DFT results

HSE06 ΔSCF on r²SCAN+rVV10 geometries run on a-HfO2 (6.7 OH/nm²), O atom (in CH4AlO; bonded to H and Al, and to Hf of the surface; accepting an H bond from O, donating an H bond to O) of the adsorbed product of the step O-AlMe2* + H2O → O-AlMe(OH)* + CH4 (earlier: AlMe3 monomer binds at O-H and loses Me as CH4), surface concentration Γ = 0.84 nm⁻² (remark: its lab check passed, but had no case like this; one small patch, and a learned potential made the glass; the product may have lower forms) finished: binding energy Eb of the oxygen 1s level with respect to the vacuum level of the surface without adsorbates (calibrated to one measured line) = 536.48 eV, O 1s chemical shift referenced to the substrate's own O 1s line = 2.13 eV
PBEsol on HSE06 geometries run on β-Si3N4 in P63/m, Hf on Si's site next to Si on N's site, charge 0, spin 1/2, on the N site with 3 Si at a mean 1.74 Å, about C1 symmetry, nucleus: Si with 1 N at 2.03 Å and 2 Si at 2.34 to 2.35 Å, part of the defect and with the most spin (remark: the isotropic part lacks core polarization) finished: isotropic ²⁹Si hyperfine parameter A_iso = -125 MHz, anisotropic HF interaction constant b for ²⁹Si (defined by A∥ = a + 2b) = -51.3 MHz